First-principles data

[PBEsol ΔSCF on r²SCAN+rVV10 geometries] low-cristobalite SiO2 (101) facet terminated by single silanols at 4.9/nm², Sb atom (in C5H14OSbSeSi; bonded to O and Se, and to O of the surface) of the adsorbed product of the step O-Sb(OEt)2* + Se(SiMe3)2 → O-Sb(OEt)(Se(SiMe3))* + SiMe3(OEt) (earlier: Sb(OEt)3 binds at O-H and loses OEt as EtOH), coverage = 0.61/nm2 (remark: its lab check passed, but had no case like this; its calibration, in a metal, may not carry over; the product may have lower forms; less sure, as electrons probably drifted into a level that the hole pulls down): BE(Sb 3d5/2) relative to E_vac of the surface prior to adsorption (single-line experimental calibration) = 535.77 eV
[HSE06 ΔSCF on r²SCAN+rVV10 geometries] β-Si3N4(0001) (6.0 NH2/nm², 6.0 NH/nm²), Sb atom (in C4H10O2Sb; bonded to 2 O, and to N of the surface) of the adsorbed product of the step N-H* + Sb(OEt)3 → N-Sb(OEt)2* + EtOH, coverage = 0.67/nm2 (remark: its lab check passed, but had no case like this; its calibration, in a metal, may not carry over; the product may have lower forms; less sure, as electrons probably drifted into a level that the hole pulls down): BE(Sb 3d5/2) relative to E_vac of the surface prior to adsorption (single-line experimental calibration) = 534.17 eV